Calculated properties

α-cristobalite SiO2(101) slab bearing 4.9 single silanols (≡Si-OH) per square nanometer of surface, band of the antisymmetric C-H stretch of CH3 bonded to Hf (2 modes per cell) at the reacting site after the step O-H* + Hf(MeCp)2Me(OMe) → O-Hf(MeCp)2Me* + MeOH, cell area 1.6 nm² / DFT (PBEsol) (remark: not checked against measurements; the product may have lower forms; rough, from few k-points) / infrared intensity (per cell, summed over both in-plane directions) 11 km/mol